| Compound | Space group | Case | Theory | Remark | Calculated band gap in the photodiode [eV] |
|---|---|---|---|---|---|
| ordered Mg0.75Cd0.25Te | P-43m | - | HSE06, with r²SCAN's spin-orbit correction | - | 2.50 |
| Al2 Ba3 P4 | Pnma | - | HSE06, with r²SCAN's spin-orbit correction | - | 2.02 |
| SnSi7 | P-43m | wavelength: 580, thickness: 600, diameter: 10, bias: 0.5, gap: HSE06, bands: semilocal, shift: 0.28 | HSE06, with r²SCAN's spin-orbit correction and a shift set by hand | with an input set by hand | 0.94 |
| stannite CuZn2GaSe4 | - | - | HSE06, with r²SCAN's spin-orbit correction | - | 1.76 |
| monoclinic Li2SnO3 | - | wavelength: 193, thickness: 2000, diameter: 50, bias: 3, gap: HSE06, bands: semilocal, hole mobility: 1, permittivity: 7.5, shift: 1 | HSE06, with r²SCAN's spin-orbit correction and a shift set by hand | with an input set by hand | 6.10 |
| CaSnN2 | Pna21 | - | HSE06, with r²SCAN's spin-orbit correction | - | 2.48 |
| Br4 Cs1 Hg2 | P1 | - | HSE06, with r²SCAN's spin-orbit correction | - | 2.92 |
| O8 Sn3 Zn2 | C2/m | - | HSE06, with r²SCAN's spin-orbit correction | - | 3.13 |
| Be1 Ca2 N2 | I4/mmm | wavelength: 450, thickness: 1000, diameter: 30, bias: 2, gap: HSE06, bands: semilocal | HSE06, without spin-orbit coupling | - | 2.02 |
| Hf1 In2 S3 | P2_1/m | wavelength: 487, thickness: 500, diameter: 5, bias: 0, gap: HSE06, bands: semilocal, shift: 0.41 | HSE06, with r²SCAN's spin-orbit correction and a shift set by hand | with an input set by hand | 0.81 |
| In1 Na1 S2 | R-3m | - | HSE06, with r²SCAN's spin-orbit correction | - | 2.81 |
| Hf1 O4 Sn1 | Cmmm | - | HSE06, with r²SCAN's spin-orbit correction | - | 4.16 |
| MgHgTe2 | R3m | wavelength: 355, thickness: 2000, diameter: 80, bias: 5, gap: HSE06, bands: hse06 | HSE06, with r²SCAN's spin-orbit correction | - | 0.75 |
| CuGa2AsS2 | I-4m2 | wavelength: 355, thickness: 2000, diameter: 50, bias: 3, gap: HSE06, bands: hse06 | HSE06, with r²SCAN's spin-orbit correction | - | 1.20 |
| Br5 Cs2 Sb1 | I4mm | wavelength: 200, thickness: 2000, diameter: 80, bias: 5, gap: HSE06, bands: semilocal | HSE06, with r²SCAN's spin-orbit correction | - | 3.24 |
| Hg2 S3 Zn1 | Cmc2_1 | - | HSE06, with r²SCAN's spin-orbit correction | - | 1.23 |
| Hf1 Rb2 S3 | Pnma | - | HSE06, with r²SCAN's spin-orbit correction | - | 2.90 |
| Zn2Ge3O8 | P4332 | wavelength: 248, thickness: 2000, diameter: 80, bias: 5, gap: HSE06, bands: semilocal, electron mobility: 70 | HSE06, with r²SCAN's spin-orbit correction | with an input set by hand | 4.60 |
| Cs1 O3 Pa1 | Pm-3m | wavelength: 266, thickness: 1000, diameter: 30, bias: 2, gap: G0W0, bands: semilocal | G₀W₀@r²SCAN, with r²SCAN's spin-orbit correction | - | 5.00 |
| As2 Ba1 Zn2 | Pnma | - | HSE06, with r²SCAN's spin-orbit correction | - | 0.63 |
| Ca2HfO4 | Pbca | - | HSE06, with r²SCAN's spin-orbit correction | - | 6.06 |
| SrSCl | Cmce | wavelength: 160, thickness: 2000, diameter: 50, bias: 3, gap: HSE06, bands: semilocal | HSE06, with r²SCAN's spin-orbit correction | - | 3.02 |
| forsterite (Mg2SiO4) | Pnma | - | HSE06, without spin-orbit coupling | - | 6.70 |
| P1 Sb1 Sn1 Zn1 | Cc | - | HSE06, with r²SCAN's spin-orbit correction | - | 0.85 |